DFT results

Q: What does mBJ give for RuIn3 (space group P42/mnm)?
A: The calculated electronic band gap is 0.29 eV.

Task: estimate the HISS result for SrAgIn (space group C2/m).
Answer: calculated electronic band gap 0.00 eV

Q: What does MACE-MPA-0 (machine-learned potential) give for Ca2NiPtGa (space group Imm2) (under 1.5 GPa)?
A: The V/N is 20.2 Å3/atom.

Task: estimate the PET-MAD-S 1.6 (machine-learned potential) result for Ca3Zn2P4 (space group C2/m).
Answer: formation energy -1.03 eV/atom